Simulation summary

With DFT-r2SCAN, we obtain for Hf2Ir5Si3 (Cmc21) a ⟨V_Bader⟩(Hf) of 12.1 Å³, a ⟨V_Bader⟩(Ir) of 19.5 Å³ and a ⟨V_Bader⟩(Si) of 9.2 Å³.
Calculations on Sr8Sb5Br (I-4) with r2SCAN+rVV10 yield a ⟨V_Bader⟩(Sr) of 21.8 Å³, a ⟨V_Bader⟩(Sb) of 54.8 Å³ and a ⟨V_Bader⟩(Br) of 42.2 Å³.
Calculations on Li2CuRuF8 (Cmmm) with r2SCAN+U yield a ⟨V_Bader⟩(Li) of 3.0 Å³, a ⟨V_Bader⟩(Cu) of 9.3 Å³, a ⟨V_Bader⟩(Ru) of 10.4 Å³ and a ⟨V_Bader⟩(F) of 13.3 Å³.
Calculations on Ba5Cd2Sb4O2 (C2/m) with r2SCAN+rVV10 yield a ⟨V_Bader⟩(Ba) of 27.2 Å³, a ⟨V_Bader⟩(Cd) of 23.6 Å³, a ⟨V_Bader⟩(Sb) of 40.9 Å³ and a ⟨V_Bader⟩(O) of 18.2 Å³.